| formula | symmetry | method | ΔHf [eV atom⁻¹] |
|---|---|---|---|
| C36H34CoN2O6 | P-1 | r²SCAN+rVV10 | -0.2 |
| Ag1 Al2 Ca1 | R-3m | r2SCAN meta-GGA | -0.3 |
| B6 La1 Mn2 | Immm | r2SCAN meta-GGA | -0.5 |
| PuCoBC | P4/nmm | r2SCAN meta-GGA | -0.3 |
| Ac1 K1 Se4 Sr2 | P2/m | r²SCAN+rVV10 | -2.2 |
| Bi1 In1 Nb6 | Pm-3 | r2SCAN meta-GGA | 0.0 |
| Cu1 Y1 Zn2 | Cmcm | r2SCAN meta-GGA | -0.3 |
| Cd4 F6 S1 | P4₂/nmc | r2SCAN meta-GGA | -2.2 |
| Ba2 Cu1 N1 Ni1 | P4/mmm | r2SCAN meta-GGA | -0.3 |
| Ag1 Hg1 I4 Li1 | I-4 | r²SCAN+rVV10 | -0.6 |
| K3 Pu1 Sb2 Se6 | C2/m | r²SCAN+rVV10 | -1.1 |
| ordered MnGa₀.₂₅Al₀.₇₅ | Pmmm | r2SCAN meta-GGA | -0.3 |